First-principles data

According to r²SCAN, a (100)-oriented surface of lead tin telluride (PbSn2Te3) (space group Immm, #71) (d_slab = 6.7 Å) has a surface energy of 0.42 J/m2.
At the vdW-DF2 level, Sn4CdZnCu6O12 (space group I4mm, #107) shows a density of states within about 0.4 eV of the Fermi level of 0.397 states/eV per atom.
According to MACE-MPA-0 (machine-learned potential), scandium copper selenide (ScCuSe2) (space group P3m1, #156) has a volume of 21.4 Å³/atom.
According to GGA-PBEsol, a (100)-oriented surface of lanthanum aluminum germanide (La2Al2Ge) (space group Cmcm, #63) (d_slab = 8.2 Å) (remark: doubtful: the cells may differ in a second way, such as a distortion that only some of them made, so their differences needn't come from the stated change) has a density of states within about 0.2 eV of the Fermi level of 0.604 states/eV per atom.
At the HISS+SOC level, a (11-20)-oriented surface of indium tin antimonide (InSnSb) (space group P3m1, #156) (d_slab = 4.3 Å) (remark: doubtful: it includes the strain energy of another functional's geometry) shows a surface energy of 0.35 J/m2.
According to vdW-DF2, a Sb_{Se} center (next to 1 Cd and 3 Hg) in Hg2Cd2Se3Te (space group P3m1, #156) (1 in every 12 substituted) (remark: doubtful: it includes the strain energy of another functional's geometry) has a substitution energy of 1.49 eV.
At the optPBE-vdW level, Ti15Te10Br2 (space group P-1, #2) (far configuration) shows a density of states within about 0.4 eV of the Fermi level of 0.833 states/eV per atom.
According to HSE, a Sb_{Nb} center in lithium niobium oxide (Li2NbO3) (space group C2/m, #12) (1 in every 6 substituted) has a lattice constant a of 5.304 Å, a lattice constant b of 9.090 Å, a lattice constant c of 5.306 Å, a mean distance from the doped site to its 6 nearest neighbours of 2.245 Å and a change in volume per atom of 5.434 %.
At the HSE level, P substituting for Bi (6-fold site) in BiO2 (space group C2/c) (1 in 12) shows a calculated widest gap near the Fermi level of 2.094 eV and a calculated gap between filled and empty levels of 2.094 eV. Measurements on undoped BiO2 (monoclinic, C2/c) find an optical gap of 2.0 eV (powder, UV-Vis diffuse reflectance).
According to HSE, the intermetallic Pd3Ni(100) surface (space group I4/mmm, #139) (d_slab = 3.8 Å) (remark: doubtful: the cells may be in different spin or electronic states, so their differences needn't come from the stated change) has a magnetic moment of 0.51 μB/atom.
At the HSE06+D3(BJ) level, an atomically thin sheet of gallium selenide (Ga2Se3) (space group C2/m, #12) (2 ML) shows an electron effective mass of 0.20 m_e.
At the GGA-PBEsol level, a V_{Nb}^{×} center in intermetallic TiNbCo6 (space group Fm-3m, #225) (32-atom host supercell, chemical potentials taken from the elemental phases) (remark: doubtful: the cells may be in different spin or electronic states, so their differences needn't come from the stated change) shows a formation energy of 3.88 eV.
At the vdW-DF3-opt2 level, a Sn_{In} center (11-fold site) in intermetallic CaPdIn5 (space group P4/mmm, #123) (1 in every 20 substituted) shows a density of states within about 0.4 eV of the Fermi level of 0.399 states/eV per atom.
At the r2SCAN+rVV10 level, the intermetallic CoCu2Al(010) surface (space group C2/m, #12) (d_slab = 8.1 Å) shows a magnetic moment of 0.33 μB/atom.
At the PET-MAD-S 1.6 (machine-learned potential) level, intermetallic ZrCuSn (space group P-6m2, #187) shows a formation energy of -0.38 eV/atom.
At the r²SCAN level, a V_{As}^{×} center (site 1 of 5) in Ga3In4P2As5 (space group R3m, #160) (supercell of 42 atoms) shows a mean outward shift of the defect site's first shell of neighbours of -0.258 Å and a largest shift of a host atom of 0.458 Å.